formula; case; theory; remark; result
hydroxylated anatase TiO2(001), with 4.7 terminal OH per nm²; C atom (bonded to 3 H and C) of intact adsorbed BuOH, coverage 0.78 per nm²; PBEsol ΔSCF on r²SCAN+rVV10 geometries; the real surface's full reconstruction is left out; BE(C 1s) relative to E_vac of the surface prior to adsorption (single-line experimental calibration) 290.09 eV
TiN(111), with a full layer of NH in the places of the next N; "C atom (in C6H18N3Zr; bonded to 3 H and N; one of 6 alike) of the adsorbed product of the step N-H* + Zr(NMe2)4 → N-Zr(NMe2)3* + HNMe2, coverage 1.08 per nm²"; RPBE ΔSCF on r²SCAN+rVV10 geometries; "its lab check passed, but had no case like this; an idealized termination; the product may have lower forms; the hole is probably overscreened in this small cell"; C 1s core-level binding energy (CLBE, Fermi-level reference, aligned to one measured peak) 286.06 eV
bare Al(111) slab; "C atom (in C5H5; bonded to H and 2 C, and to Al of the surface) of the adsorbed product of the step RuCp2 → Ru(C5H5)* + C5H5*, areal coverage of 0.91 per square nanometer"; RPBE ΔSCF on r²SCAN+rVV10 geometries; "its lab check passed, but had no case like this; the product may have lower forms"; C 1s core-level binding energy (CLBE, Fermi-level reference, aligned to one measured peak) 284.23 eV
clean monoclinic HfO2(-111) slab; "C atom (in C9H17N2Zr; bonded to 3 H and N; 1.7 Å above the adsorbate-free surface's top heavy atom; one of 3 alike) of the adsorbed product of the step ZrCp(NMe2)3 → Zr(C5H5)(NMe2)2* + NMe2*, areal coverage of 0.76 per square nanometer"; r²SCAN ΔSCF on r²SCAN+rVV10 geometries; "its lab check passed, but had no case like this; the product may have lower forms"; BE(C 1s) relative to E_vac of the surface prior to adsorption (single-line experimental calibration) 290.68 eV
bare Mo(110) slab; "C atom (bonded to O and 2 C, and to Mo of the surface; C-O 1.42 Å, C-C 1.47 to 1.51 Å, C-surface Mo 2.36 Å; one of 2 alike) of intact adsorbed Ru(acac)3, areal coverage of 0.65 per square nanometer"; r²SCAN ΔSCF on r²SCAN+rVV10 geometries; "its lab check passed, but had no case like this; partly dissociated, with a bond stretched by over 18%; at best metastable, as a reacted form is lower"; C 1s core-level binding energy (CLBE, Fermi-level reference, aligned to one measured peak) 285.43 eV
SiO2(101) (α-cristobalite) with 4.9 Si-H per nm²; "C atom (in C5H9O2; bonded to H, O and 2 C) of reacted acetylacetone (enol) (turned into C5H9O2 (with H from the slab, on Si)), areal coverage of 0.61 per square nanometer"; r²SCAN ΔSCF on r²SCAN+rVV10 geometries; "its lab check passed, but had no case like this; other products may be lower"; BE(C 1s) relative to E_vac of the surface prior to adsorption (single-line experimental calibration) 291.97 eV
a-InGaZnO4 (6.9 OH/nm²); "C atom (in C12H33N4Zr; bonded to 3 H and C; one of 4 alike) of reacted Zr(NEtMe)4 (turned into C12H33N4Zr (with H from the slab, on Ga and O)), areal coverage of 0.43 per square nanometer"; HSE06 ΔSCF on r²SCAN+rVV10 geometries; "its lab check passed, but had no case like this; one small patch, and a learned potential made the glass; the surface is metastable, as it has a lower form; other products may be lower"; BE(C 1s) relative to E_vac of the surface prior to adsorption (single-line experimental calibration) 289.58 eV
uncovered (100) face of Si0.5Ge0.5, reconstructed into asymmetric dimers with primitive (2×2) periodicity; "C atom (in C4H10Ga; bonded to 2 H, C and Ga; one of 2 alike) of reacted GaEt3 (split into C4H10Ga (on Ge) and C2H5 (on Si)), areal coverage of 0.82 per square nanometer"; HSE06 ΔSCF on r²SCAN+rVV10 geometries; "its lab check passed, but had no case like this; one random arrangement of the alloy; other products may be lower"; BE(C 1s) relative to E_vac of the surface prior to adsorption (single-line experimental calibration) 288.79 eV
bare Co(0001) slab; "C atom (in C2H6N; bonded to 3 H and N; one of 2 alike) of the adsorbed product of the step Ti(NMe2)4 → Ti(NMe2)3* + NMe2*, areal coverage of 1.19 per square nanometer"; r²SCAN ΔSCF on r²SCAN+rVV10 geometries; "its lab check passed, but had no case like this; the product may have lower forms"; C 1s core-level binding energy (CLBE, Fermi-level reference, aligned to one measured peak) 285.09 eV
GaN(0001) surface with 3/4 of the topmost Ga atoms terminated by NH2 and the remaining 1/4 by NH3; "C atom (in C2H3O2, which has no bond to the surface; bonded to 2 O and C) of reacted acetic acid (split into C2H3O2 (with no bond to the surface) and H (on N)), areal coverage of 0.95 per square nanometer"; HSE06 ΔSCF on r²SCAN+rVV10 geometries; "its lab check passed, but had no case like this; the slab has an unscreened polarization field; the slab's own field lowers the top's lines by roughly 0.2 eV against the substrate's; other products may be lower"; BE(C 1s) relative to E_vac of the surface prior to adsorption (single-line experimental calibration) 292.01 eV
bare InP(110); "C atom (in C2H6In; bonded to 3 H and In; C-In 2.16 Å) of the adsorbed product of the step InMe3 → InMe2* + Me*, coverage 0.68 per nm²"; r²SCAN ΔSCF on r²SCAN+rVV10 geometries; "its lab check passed, but had no case like this; the product may have lower forms"; BE(C 1s) relative to E_vac of the surface prior to adsorption (single-line experimental calibration) 288.67 eV
hydroxylated monoclinic ZrO2(001), with 7.5 bridging OH per nm²; "C atom (in C8H26HfN4; bonded to 3 H and N; one of 8 alike) of reacted Hf(NMe2)4 (turned into C8H26HfN4 (with H2 from the slab, on O)), coverage 0.93 per nm²"; r²SCAN ΔSCF on r²SCAN+rVV10 geometries; "its lab check passed, but had no case like this; other products may be lower"; BE(C 1s) relative to E_vac of the surface prior to adsorption (single-line experimental calibration) 290.84 eV